* La2VRh3As4 [P-4m2]: DFT-r2SCAN minimum rhodium–arsenic bond distance d_min 2.45 angstrom, minimum vanadium–arsenic bond distance d_min 2.55 angstrom, minimum lanthanum–arsenic bond distance d_min 3.23 angstrom
* Li4Sn3Se8 [R-3m]: r2SCAN shifted to the HSE06 gap calculated absorption onset relative to the band gap 0.39 eV, E_onset (direct absorption, α = 10/μm) 2.44 eV, direct optical absorption coefficient α at λ = 589 nm 7.1 per μm, ideal solar cell efficiency for a 0.5 μm thick absorber with direct absorption only 23.3 %